Calculated properties

| Formula | Space group | Method | Mixing energy relative to Na2LiRhH6 and K2LiRhH6 in the Fm-3m structure [meV per atom] |
|---|---|---|---|
| KNaLiRhH6 | F-43m, #216 | mBEEF | 22.07 |